Calculated properties

## CCHCH₂CO* + O* -> CCHCHCO* + OH* on Ru (0001)
harmonic transition-state theory on RPBE//rev-vdW-DF2 results
log10 of the forward rate constant in site⁻¹ s⁻¹ at 200 °C and unit coverages: 0.6
log10 of the forward rate constant in site⁻¹ s⁻¹ at 300 °C and unit coverages: 2.8
log10 of the forward rate constant in site⁻¹ s⁻¹ at 400 °C and unit coverages: 4.3
log10(k_rev/s⁻¹) at 300 °C, per site at unit coverages: 5.3

## otherwise H-covered Si(001)-2×1, band of the twist of BH2 bonded to two Si (mixed with the wag of H bonded to B and Si; one mode per cell) at the reacting site after the step B2H6(g) → BH3* + BH3(g) (at the two atoms of one dimer (bare Si and bare Si)), 2.4 nm² cell
PBEsol results
remark: not checked against measurements; the product may have lower forms
infrared intensity I⊥ (per cell, field perpendicular to the surface plane): 0.0 km/mol

## decomposition of adsorbed Al(Me-amd)I to adsorbed Al(Me-amd) and adsorbed I on Al₃Sc(111) terminated by both Al and Sc, Me-amd: N,N'-dimethylacetamidinate
RPBE//rev-vdW-DF2 results
remark: this method puts whole depositions too far uphill
reaction energy for separately adsorbed reactants and products: 0.11 eV

## clean m-HfO₂(1̄11), ligand transfer O* + BBr3 → O-BBr2* + Br*, which hands Br to a top Hf atom (originally bonded to 6 O), lateral cell area of 1.31 nm²
RPBE//r²SCAN+rVV10 results
remark: not checked against measurements
ΔE_ads before reaction (negative if bound): -1.48 eV
product energy with respect to the separated reactants: -1.44 eV

## nickel monoaluminide (Pm3̄m), off-center substitutional O at the Ni site
PBEsol + defect scattering theory results
remark: not checked against measurements
residual resistivity per atomic percent in the dilute limit: 11.8 μΩ cm per at.%

## tetragonal (P42/nmc) Hf0.5Zr0.5O2 with Si on 6.25% of the cation sites, clamped to the polar phase's (111) plane at -2% biaxial strain, in its own lowest orientation, one quasi-random Hf15Zr15Si2O64 cell
r²SCAN+rVV10 results
remark: the tetragonal cell is distorted, and is tetragonal only on average
cell volume normalized per cation site: 33.34 Å^3
half the trace of the in-plane stress tensor (tensile positive): -0.2 GPa

## bare amorphous InGaZnO4, C atom (bonded to H and 2 C; one of 3 alike) of intact adsorbed pyridine, coverage 0.86 per nm²
HSE06 ΔSCF on r²SCAN+rVV10 geometries results
remark: not checked against measurements; one small patch, and a learned potential made the glass
core-level C 1s binding-energy shift (relative to C bonded to H and 2 C in gaseous pyridine, 1.39 and 1.39 Å from its heavy neighbours): 0.82 eV

## bixbyite In2O3 (Ia-3), N on O's site next to Si on In's site, charge +3, spin 1/2, on the In site with 6 O at a mean 2.19 Å, about C1 symmetry, nucleus: In with 5 O at 2.09 to 2.31 Å, 3.56 Å from the atom with the most spin
PBEsol on HSE06 geometries results
N↑ − N↓ in the atom's Voronoi cell: -0.001 electrons

## wolfram (Im3̄m), slip by 1/2[11̄1] on the (110) plane
r2SCAN results
Burgers vector magnitude of the slip: 2.744 Å

## a-In–Ga–Zn–O with cation ratio In:Ga:Zn = 1:1:2, Zn atom (bonded to 5 O; 3.92 Å from the defect) at an O vacancy holding one H (charge +1; as H on metal; the missing O was bonded to 2 In and 2 Zn; nearest metals In at 1.9 Å, Zn at 2.5 Å, In at 2.6 Å, Zn at 3.0 Å and Zn at 3.4 Å)
LAK on r²SCAN geometries results
remark: such values missed their lab check; a learned potential made the glass
⁶⁷Zn C_Q: -16.2 MHz

## α-quartz SiO2 (P3221), C on O's site next to interstitial Li, charge -1, C1 symmetry, atom: the defect's C, with 3 Si as neighbours
r2SCAN results
largest principal self-force constant with all other atoms frozen: 45.7 eV/Å²
self-force constant along the middle principal axis with the rest of the lattice frozen: 39.5 eV/Å²
lowest eigenvalue of the single-atom Hessian (all other atoms frozen): 7.26 eV/Å²

## amorphous indium zinc oxide with an atomic In:Zn ratio of 1:3, O atom (neighbours Zn at 1.90 Å (which has 3 O), Zn at 2.08 Å (4 O), Zn at 2.14 Å (4 O), In at 2.21 Å (5 O); 2.59 Å from the defect) at an O vacancy holding two H (charge +1; as two H on metals; the missing O was bonded to 2 In and 2 Zn; nearest metals Zn at 1.8 Å, Zn at 2.4 Å, In at 2.5 Å, In at 2.6 Å and Zn at 2.7 Å)
r2SCAN results
remark: a learned potential made the glass; the structure isn't a minimum in HSE06; this form is never the stable one in HSE06
oxygen-17 isotropic hyperfine coupling (HFC): -8.8 MHz
principal value of A(¹⁷O) with the smallest magnitude: 4.1 MHz
¹⁷O hyperfine coupling Ayy (intermediate-magnitude principal value): 4.6 MHz
¹⁷O HFC tensor principal value of greatest magnitude: -35.3 MHz

## AB-type thermal ALD of Rh on Rh(111) (A = [RhCl(CO)₂]2, B = H₂O₂), doses: 10 Pa for 2 s then 100 Pa for 10 s, with 5 s purges
a mean-field microkinetic model on optB88-vdW//rev-vdW-DF2 (worse than guessing on published processes) results
remark: this model missed its lab check; the model has no sink for the precursor's carbon, so any that stays limits growth; near this end, growth may be false, as it's under a layer whose volatility is assumed
lowest deposition temperature within the ALD window, scanned from 50 to 400 °C: 175 °C

## gaseous PhNMe2, name: N,N-dimethylaniline
ωB97M-V without VV10//ωB97X-D3(BJ) results
total dipole moment: 1.84 D
rotationally averaged electronic polarisability in the static limit: 16.2 Å^3

## gaseous WO(NH2)⁻, triplet, anion of: amidooxotungsten
ωB97X-D3(BJ) results
remark: a ground state's spin is unsure
W Hirshfeld charge: -0.23 e
O Hirshfeld charge: -0.49 e
Hirshfeld fragment charge of the amide (NH2) ligand: -0.28 e
Hirshfeld spin on W: 2.02
Hirshfeld spin on O: -0.03
Hirshfeld spin population on the NH2 ligand: 0.01

## Al_W substitutional defect in amorphous W₆₄B₂₀N₁₆, average over sites
PBEsol on r²SCAN geometries results
remark: not checked against measurements; a learned potential made the glass
formation energy of the substitutional atom, bulk Al and W references: 0.15 eV

## a-In–Ga–Zn–O with cation ratio In:Ga:Zn = 10:1:1, O atom (bonded to 2 In and 1 Ga; to 3 In and 1 Ga without the defect; 2.27 Å from the defect) at an O vacancy (charge +2; the missing O was bonded to 2 In and 1 Ga; nearest metals In at 2.0 Å, In at 2.2 Å, Ga at 2.3 Å, In at 3.6 Å and Zn at 3.8 Å)
HSE06 on r²SCAN geometries results
remark: such values missed their lab check; a learned potential made the glass; includes a lasting rearrangement of the glass
¹⁷O quadrupole coupling constant (C_Q): 6.07 MHz

## gaseous Hf(NMe2)(OH)⁺, doublet, cation of: (dimethylamido)(hydroxo)hafnium
ωB97X-D3(BJ) results
Hf Hirshfeld charge: 1.00 e
Hirshfeld group charge q(NMe₂): 0.09 e
Hirshfeld charge of the hydroxo ligand: -0.09 e
Hirshfeld spin on Hf: 0.96
Hirshfeld spin population on the dimethylamido ligand: 0.02
Hirshfeld spin population on the hydroxo ligand: 0.01

## gas-phase dissociation Ir(allyl)(CO)3 → Ir(CO)3 + allyl
ωB97M-V//ωB97X-D3(BJ) results
remark: not checked against measurements
D_0: 2.91 eV

## H₂S on hydroxylated anatase TiO₂(001) with 4.7 terminal OH per nm², molecular adsorption, coverage 0.78 nm⁻²
r²SCAN+rVV10 results
remark: the real surface's reconstruction is left out
Q_Bader(adsorbate), net: 0.06 e
vacuum-level change caused by the adsorbate: 0.10 eV

## SiHOC(CH₃)(CHC(CH₃)(O))* → SiOC(CH₃)(CHC(CH₃)(O))* + H* on the Si-terminated IrSi(011) surface (b < a < c)
harmonic transition-state theory on r²SCAN+rVV10//rev-vdW-DF2 results
remark: the same calculation in rev-vdW-DF2 missed its lab check on barriers
log10 of the forward rate coefficient in s⁻¹ at 200 °C: 3.8
log10 of the forward rate coefficient in s⁻¹ at 300 °C: 5.5
log10 of the forward rate coefficient in s⁻¹ at 400 °C: 6.7
log10(k_rev/s⁻¹) at 300 °C, per site at unit coverages: 9.1

## tetragonal HfO₂ in P42/nmc with La at 6.25% of the cation sites, compensating O vacancies at 1.56% and non-compensating O vacancies at 1.56% of the O sites, relaxed lattice parameters and positions (zero stress), one Hf₃₀La₂O₆₂ SQS, no configurational averaging
PBEsol results
remark: not checked against measurements; the tetragonal cell is distorted, and is tetragonal only on average
mean high-frequency relative permittivity: 5.31

## the gas-phase dissociative electron attachment e⁻ + Mo(NtBu)2Cl → Mo(NtBu)Cl⁻ + NtBu
B2GP-PLYP-D3(BJ)//ωB97X-D3(BJ) results
remark: not checked against measurements; spin-contaminated
thermodynamic threshold energy at 0 K: 3.54 eV

## wurtzite beryllium monoxide (P6₃mc), Li_Be defect, q = -1, defect density 1×10²⁰ cm⁻³, without phonon-carrier scattering, orientational average
r²SCAN + T-matrix and Boltzmann transport results
remark: this method missed its lab check on dopants that give free carriers; the defect's scattering is probably a little low
relative decrease in lattice thermal conductivity κL at 300 K: 34 %
excess thermal resistivity at 300 K: 1.4 m K/kW